First-principles data

Calculations on the reaction Ru(cymene)(chd) → C16H21Ru* + H* (by C-H scission; Ru(cymene)(chd) = (1,3-cyclohexadiene)(p-cymene)ruthenium) on bare Mo(110) surface (1.12 nm² supercell, gas pressure 10 Pa) with transition-state theory on rev-vdW-DF2//r2SCAN+rVV10 (remark: this method missed its lab check on sticking probabilities; crowded by its periodic images) yield a log kb (base 10, backward reaction, s⁻¹) at 250 °C of 10.4 and a log10 of the reactive sticking probability at 250 °C of 0.0.
With transition-state theory on HSE06-D3(BJ)//r2SCAN+rVV10, we obtain for the reaction O-[C3H9Si]* + HfI4 → O-HfI3* + [C3H9Si]I at a full inhibitor layer of (dimethylamino)trimethylsilane (bound by SiMe3(NMe2) + H* → SiC3H9* + C2H7N; 2.5 per nm²) on amorphous HfO2 surface bearing 6.7 OH groups per nm² (1.19 nm² supercell, gas pressure 10 Pa) (remark: not checked against measurements; one patch of a glass that a learned potential made; with estimated vibrations) a log10 of the net turnover frequency in s⁻¹ at 150 °C, neglecting competing reactions of -15.1, a log10 of the net turnover frequency in s⁻¹ at 250 °C, neglecting competing reactions of -9.8 and a log10 of the net turnover frequency in s⁻¹ at 350 °C, neglecting competing reactions of -7.7.
Calculations on the reaction [CH3O3S]* + Ru(tmm)(CO)3 → [CH3O3S]Ru(tmm)(CO)2* + CO (Ru(tmm)(CO)3 = tricarbonyl(trimethylenemethane)ruthenium) at a full inhibitor layer of methanesulfonic acid (bound by MeSO3H → CH3SO3* + ½ H2; 5.6 per nm²) on clean TiN (100) facet (1.78 nm² supercell) with rev-vdW-DF2//r2SCAN+rVV10 (remark: not checked against measurements; its electronic state is in doubt) yield a reaction barrier from the adsorbed state of 1.88 eV.
With r2SCAN+rVV10, we obtain for (cyclopentadienyl)trimethoxohafnium adsorbed on a full inhibitor layer of butanethiol (bound by BuSH → C4H9S* + ½ H2; 6.1 per nm²), less one molecule per cell, on bare W(110) (1.48 nm² cell) (remark: the reference layer relaxed to a lower form) a nearest-neighbour distance from the molecule's O to inhibitor H of 2.34 Å, a height of the precursor's Hf relative to the undisturbed layer's topmost non-H atom of 2.0 Å and a Bader net charge of the adsorbate of 0.00 e.
Calculations on RuO4 adsorbed on α-cristobalite SiO2(101) with 4.9 OCH3 per nm² (1.63 nm² cell) with transition-state theory on HSE06-D3(BJ)//r2SCAN+rVV10 (remark: not checked against measurements) yield an Arrhenius parameter Ea of molecular desorption at 250 °C of 0.38 eV, a common logarithm of k_des in s⁻¹ for the molecularly adsorbed species leaving intact at 150 °C of 10.9, a common logarithm of k_des in s⁻¹ for the molecularly adsorbed species leaving intact at 250 °C of 11.8, a common logarithm of k_des in s⁻¹ for the molecularly adsorbed species leaving intact at 350 °C of 12.3 and a common logarithm of k_des in s⁻¹ for the molecularly adsorbed species leaving intact at 450 °C of 12.7.
Calculations on the reaction [C2H3O2]* + HfCp2Me2 → Me* + [C2H3O2]Hf(C5H5)2Me* (HfCp2Me2 = bis(cyclopentadienyl)dimethylhafnium) at a full inhibitor layer of acetic acid (bound by AcOH → C2H3O2* + ½ H2; 6.7 per nm²), less one molecule per cell, on bare Cu(111) surface (1.48 nm² supercell) with r2SCAN+rVV10 (remark: not checked against measurements; from a constrained structure, not a true saddle) yield a TS energy relative to separated reactants of -0.09 eV and a reaction barrier from the adsorbed state of 0.50 eV.
Calculations on the reaction MoOCl4 → MoOCl3* + Cl* on Ru(0001), with a full layer of H in fcc hollows (1.01 nm² cell, gas at 10 Pa) with transition-state theory on optB88-vdW//r2SCAN+rVV10 (remark: r2SCAN+rVV10 missed its lab check on sticking probabilities; another reaction may be faster; the saddle may be that of another motion) yield a log kb (base 10, backward reaction, s⁻¹) at 250 °C of 11.1.
Calculations on the reaction Si-H* + Hf(OiPr)4 → Si-OiPr* + HfH(OiPr)3 (Hf(OiPr)4 = tetraisopropoxohafnium) on Si(100)-(2×1), with one H on each dimer atom (2.36 nm² cell) with HSE06-D3(BJ)//r2SCAN+rVV10 (remark: r2SCAN+rVV10 missed its lab check on barriers) yield a reaction barrier from the adsorbed state of 0.99 eV and a TS energy relative to separated reactants of 0.05 eV.
With transition-state theory on optB88-vdW//r2SCAN+rVV10, we obtain for the reaction [C5H7O2]* + Ru(PhEt)(Et-chd) → [C5H7O2]Ru(PhEt)* + Et-chd (Ru(PhEt)(Et-chd) = (1-ethyl-1,4-cyclohexadiene)(ethylbenzene)ruthenium) at a full inhibitor layer of acetylacetone (enol) (bound by Hacac + NH2* → C5H7O2* + NH3; 3.4 per nm²) on amorphous Si3N4 surface with 4.3 NH2 nm⁻² and 4.3 NH nm⁻² (1.16 nm² supercell, gas pressure 10 Pa) (remark: not checked against measurements; crowded by its periodic images; from a constrained structure, not a true saddle; its edge-sharing tetrahedra may be unusually reactive; one patch of a glass that a learned potential made; the products lie above the transition state; the slab has a lower form; with estimated vibrations) a log10 of the net turnover frequency in s⁻¹ at 150 °C, neglecting competing reactions of -19.4, a log10 of the net turnover frequency in s⁻¹ at 250 °C, neglecting competing reactions of -14.9 and a log10 of the net turnover frequency in s⁻¹ at 350 °C, neglecting competing reactions of -11.8.
Calculations on the reaction Ru(EtCp)2 → C14H17Ru* + H* (by C-H scission; Ru(EtCp)2 = bis(ethylcyclopentadienyl)ruthenium) at a full inhibitor layer of butanethiol (bound by BuSH → C4H9S* + ½ H2; 6.5 per nm²) on bare NiAl(110) (0.92 nm² cell, gas at 10 Pa) with transition-state theory on optB88-vdW//r2SCAN+rVV10 (remark: not checked against measurements; a surface atom is drawn up, over an unknown barrier; an inhibitor lifts off the surface, over an unknown barrier; crowded by its periodic images; from a constrained structure, not a true saddle; includes a rearrangement of the surface; its electronic state is in doubt; the final products' energy is unknown; with estimated vibrations) yield a log10 of the net turnover frequency in s⁻¹ at 150 °C, neglecting competing reactions of -25.9, a log10 of the net turnover frequency in s⁻¹ at 250 °C, neglecting competing reactions of -21.0 and a log10 of the net turnover frequency in s⁻¹ at 350 °C, neglecting competing reactions of -17.7.
Calculations on the reaction Ta(NMe2)5 → Ta(NMe2)4* + NMe2* (Ta(NMe2)5 = pentakis(dimethylamido)tantalum) at a full inhibitor layer of acetic acid (bound by AcOH → C2H3O2* + ½ H2; 5.2 per nm²) on bare cubic TaN(100), distorted (1.54 nm² cell, gas at 10 Pa) with transition-state theory on r2SCAN+rVV10 (remark: not checked against measurements; from a constrained structure, not a true saddle; its electronic state is in doubt; the ideal slab's distortion is peculiar to this cell; with estimated vibrations) yield a log10 of the forward prefactor in s⁻¹ at 250 °C, with the adsorbed state as the initial state of 10.2 and a base-10 logarithm of the unimolecular rate constant from the adsorbed state in s⁻¹ at 250 °C of -31.0.
Calculations on the reaction [C5H4N]H* + HfCl4 → [C5H4N]HfCl3* + HCl at a full inhibitor layer of pyridine (bound by pyridine → C5H4N* + H*; 2.0 per nm²) on amorphous MoO3, OH coverage 4.1 nm⁻² (native MoOx model) (1.46 nm² supercell, gas pressure 10 Pa) with transition-state theory on r2SCAN+rVV10 (remark: not checked against measurements; from a constrained structure, not a true saddle; its electronic state is in doubt; one patch of a glass that a learned potential made; with estimated vibrations) yield a base-10 logarithm of the unimolecular rate constant from the adsorbed state in s⁻¹ at 250 °C of -8.7.
Calculations on bis(acetylacetonato)dioxomolybdenum adsorbed on a full inhibitor layer of acetic acid (bound by AcOH + OH* → C2H3O2* + H2O; 5.4 per nm²), less one molecule per cell, on amorphous Al2O3 surface bearing 7.2 OH groups per nm² (1.11 nm² supercell) with transition-state theory on r2SCAN+rVV10 (remark: not checked against measurements; one patch of a glass that a learned potential made; the reference layer relaxed to a lower form; the slab has a lower form; with estimated vibrations) yield an Arrhenius parameter Ea of molecular desorption at 250 °C of 1.09 eV, a log10 of the prefactor of molecular desorption in s⁻¹ at 250 °C of 18.6, a common logarithm of k_des in s⁻¹ for the molecularly adsorbed species leaving intact at 150 °C of 5.6, a common logarithm of k_des in s⁻¹ for the molecularly adsorbed species leaving intact at 250 °C of 8.1 and a common logarithm of k_des in s⁻¹ for the molecularly adsorbed species leaving intact at 350 °C of 9.8.